DFT results

compound, symmetry, system, functional, remark, ²⁷Al isotropic hyperfine coupling constant [MHz], axial part b of the aluminum-27 hyperfine interaction (A∥ = A_iso + 2b) [MHz]
wurtzite AlN, P63mc, "Mg on Al's site next to Zr on Al's site, charge +1, spin 1/2, about Cs symmetry, nucleus: Al with 4 N at 1.87 to 1.91 Å, 1.91 Å from the atom with the most spin, mean of 2 alike", HSE06 hybrid DFT, the isotropic part lacks core polarization, -26.6, 1.05
alpha-alumina, #167, "calcium on the aluminum site next to chlorine on the oxygen site, charge +2, spin 1, about C1 symmetry, nucleus: Al with 6 O at 1.78 to 2.24 Å, 2.24 Å from the atom with the most spin", HSE06 hybrid DFT, the isotropic part lacks core polarization, -10.6, 0.22